Simulation summary

Calculations on Si₃GeS₄ (Cm, no. 8) with rVV10 yield a mean separation ⟨d⟩ between silicon and its 4 closest neighbors of 2.294 Å and a mean separation ⟨d⟩ between germanium and its 4 closest neighbors of 2.366 Å.

With DFT-r2SCAN, we obtain for Ca₂Si₃GeO₁₀ (P1̄, no. 2) a mean separation ⟨d⟩ between silicon and its 4 closest neighbors of 1.682 Å.

Calculations on Sn₇Ge₆PbSi₂ (Pm, no. 6) with DFT-r2SCAN yield a mean separation ⟨d⟩ between silicon and its 4 closest neighbors of 2.557 Å and a mean separation ⟨d⟩ between lead and its 4 closest neighbors of 2.716 Å.

With DFT-r2SCAN, we obtain for SiCN2 (Pmn21) a mean separation ⟨d⟩ between silicon and its 4 closest neighbors of 1.747 Å.

With DFT-r2SCAN, we obtain for SnSi₂Ge₂ (Cm, no. 8) a mean separation ⟨d⟩ between silicon and its 4 closest neighbors of 2.462 Å and a mean separation ⟨d⟩ between germanium and its 4 closest neighbors of 2.471 Å.

With DFT-r2SCAN, we obtain for Sn₇Ge₆Pb₂Si (Pm, no. 6) a mean separation ⟨d⟩ between silicon and its 4 closest neighbors of 2.566 Å and a mean separation ⟨d⟩ between lead and its 4 closest neighbors of 2.766 Å.

With DFT-r2SCAN, we obtain for Si3GeO8 (Cc) a mean separation ⟨d⟩ between silicon and its 4 closest neighbors of 1.617 Å and a mean separation ⟨d⟩ between germanium and its 4 closest neighbors of 1.729 Å.

Calculations on SnSi₂Ge₃N₈ (Pm, no. 6) with DFT-r2SCAN yield a mean separation ⟨d⟩ between silicon and its 4 closest neighbors of 1.753 Å and a mean separation ⟨d⟩ between germanium and its 4 closest neighbors of 1.847 Å.

With DFT-r2SCAN, we obtain for SnHfSiGeO7 (P1) a mean separation ⟨d⟩ between silicon and its 4 closest neighbors of 1.637 Å.

Calculations on Ba₂SiGeO₆ (P2₁, no. 4) with DFT-PBEsol yield a mean separation ⟨d⟩ between silicon and its 4 closest neighbors of 1.648 Å and a mean separation ⟨d⟩ between germanium and its 4 closest neighbors of 1.769 Å.

With DFT-r2SCAN, we obtain for SnSi₅N₈ (Pm, no. 6) a mean separation ⟨d⟩ between silicon and its 4 closest neighbors of 1.753 Å.

With DFT-r2SCAN, we obtain for KInSi₂O₆ (C2/c, no. 15) a mean separation ⟨d⟩ between silicon and its 4 closest neighbors of 1.637 Å.

With DFT-PBEsol, we obtain for SiC₃O₈ (C2, no. 5) a mean separation ⟨d⟩ between silicon and its 4 closest neighbors of 1.645 Å and a mean separation ⟨d⟩ between carbon and its 4 closest neighbors of 1.395 Å.

Calculations on Sr₂Pt₂Si₅Ge (Amm2, no. 38) with DFT-r2SCAN yield a mean separation ⟨d⟩ between silicon and its 4 closest neighbors of 2.513 Å.

With r2SCAN+D3(BJ), we obtain for SiSSe (P2₁/c, no. 14) a mean separation ⟨d⟩ between silicon and its 4 closest neighbors of 2.207 Å.

Calculations on coesite (SiO₂) with DFT-r2SCAN yield a mean separation ⟨d⟩ between silicon and its 4 closest neighbors of 1.615 Å.

With DFT-r2SCAN, we obtain for Mg₂Si₂PSb₃ (C2, no. 5) a mean separation ⟨d⟩ between silicon and its 4 closest neighbors of 2.506 Å.

With DFT-r2SCAN, we obtain for Si₃Ge (C2/m, no. 12) a mean separation ⟨d⟩ between silicon and its 4 closest neighbors of 2.372 Å.

With DFT-r2SCAN, we obtain for SrPtSiGe₂ (Fmm2, no. 42) a mean separation ⟨d⟩ between silicon and its 4 closest neighbors of 2.577 Å.

Calculations on PbSi₂Ge (Cm, no. 8) with DFT-r2SCAN yield a mean separation ⟨d⟩ between silicon and its 4 closest neighbors of 2.482 Å and a mean separation ⟨d⟩ between germanium and its 4 closest neighbors of 2.536 Å.